TM gives MgTiN2 (space group R-3m, #166) a mean atomic volume of 9.8 Å3/atom.
PBEsol predicts that La3YBi4 (space group Cmmm, #65) (remark: without LO-TO splitting) has an ω_max(Γ) of 146 cm^-1.
v2-sregTM gives YAu2Cd (space group Fm-3m, #225) a computed energy gap of 0.00 eV.
PBEsol predicts that Cd2Cu2SiGe (space group P-6m2, #187) has a mean atomic volume of 16.8 Å3/atom.
LAK predicts that Co2AlGe (space group P4/mmm) has a density of electronic states g(E) within roughly 0.2 eV on either side of the Fermi level of 0.260 states/eV per atom, a mean Fermi velocity ⟨vF⟩ of 6.912 10⁵ m/s, a DOS spin polarization near EF of 30.02 % and a largest local magnetic moment (spin contribution) of 0.840 μ_B.
LDA predicts that scheelite-type BaWO4 (space group I41/a) has a mean atomic volume of 15.8 Å3/atom.
PBEsol gives Zn3HgW2O8 (space group P1) (remark: without LO-TO splitting) an ω_max(Γ) of 893 cm^-1.
AM05 gives BaSr3Pd4Ag2 (space group C2) a density of electronic states g(E) within roughly 0.4 eV on either side of the Fermi level of 0.382 states/eV per atom and a mixing enthalpy with respect to Immm Sr2Pd2Ag and Immm Ba2Pd2Ag of 3.550 meV atom⁻¹.